Within PBEsol ΔSCF on r2SCAN geometries, C on O's site next to interstitial F in α-quartz SiO2 (P3221) (charge -1, atom: C with 1 F at 1.46 Å and 2 Si at 1.74 Å, part of the defect) (remark: such values missed their lab check) is found to have a C 1s XPS chemical shift vs. C on the Si site (q = 0) of -9.60 eV.
Within B2GP-PLYP-D3(BJ)//ωB97X-D3(BJ), the gas-phase reaction e + Rh(CO)3(NO) → NO⁺ + Rh(CO)3 + 2e (remark: not checked against measurements) is found to have a 0 K thermochemical threshold energy of 11.66 eV.